Calculated properties

compound & symmetry & case & functional & result \\
\hline
TiNiGe$_2$ & P4/nmm & (100) facet, slab thickness = 11.0 Å & GGA-PBEsol & work function 4.47 eV \\
CaPt2GaSn & P4/nmm & - & r²SCAN & volume 20.4 Å³ per atom \\